{"formula": "monoclinic CrUOSe2", "sg": "C2/m, monoclinic", "xc": "r²SCAN", "electrons per atom (filled shells, O 2p)": 4.7, "band centre from the Fermi level (filled shells, O 2p) [eV]": -5.56, "electrons per atom (filled shells, Se 4p)": 4.5, "band centre from the Fermi level (filled shells, Se 4p) [eV]": -3.80}
{"formula": "tetragonal CeMnAsO", "sg": "P4/nmm, tetragonal", "xc": "r²SCAN", "electrons per atom (filled shells, Ce 5d)": 1.4, "band centre from the valence band top (filled shells, Ce 5d) [eV]": -4.85, "electrons per atom (filled shells, Ce 4f)": 1.2, "band centre from the valence band top (filled shells, Ce 4f) [eV]": -0.57, "electrons per atom (filled shells, Mn 3d)": 5.5, "band centre from the valence band top (filled shells, Mn 3d) [eV]": -3.73}
{"formula": "orthorhombic PdCuAl", "sg": "Cmcm, orthorhombic", "xc": "r²SCAN", "electrons per atom (filled shells, Pd 4d)": 9.4, "band centre from the Fermi level (filled shells, Pd 4d) [eV]": -3.95, "electrons per atom (filled shells, Cu 3d)": 9.7, "band centre from the Fermi level (filled shells, Cu 3d) [eV]": -3.16, "electrons per atom (filled shells, Al 3p)": 2.3, "band centre from the Fermi level (filled shells, Al 3p) [eV]": -4.18}
{"formula": "tetragonal HfZrAu", "sg": "I4mm, tetragonal", "xc": "r²SCAN", "electrons per atom (filled shells, Hf 5d)": 3.0, "band centre from the Fermi level (filled shells, Hf 5d) [eV]": -2.03, "electrons per atom (filled shells, Zr 4d)": 3.1, "band centre from the Fermi level (filled shells, Zr 4d) [eV]": -1.66, "electrons per atom (filled shells, Au 5d)": 9.5, "band centre from the Fermi level (filled shells, Au 5d) [eV]": -5.38}